Simulation summary

At the HSE06@PBE level, Sr2PdO3 (Immm) shows a computed smallest direct gap of 2.234 eV.
At the HSE06@PBE level, 2H-AgGaO2 (P63/mmc) shows a computed smallest direct gap of 3.185 eV. Experiment gives AgGaO2 (β, cristobalite structure, Pna21) a band gap of 2.18 eV.
According to HSE06@PBE, a nanosheet of WAsBr (isotropic in-plane strain of +2%) has a computed smallest direct gap of 1.377 eV.
At the GW (G₀W₀@PBE) level, the indium gallium phosphide In2GaP3 (P3m1, no. 156) (+2% isotropic strain within the (0001) plane) (remark: doubtful: a single step from semilocal orbitals may not be sound here) shows a computed smallest direct gap of 0.697 eV.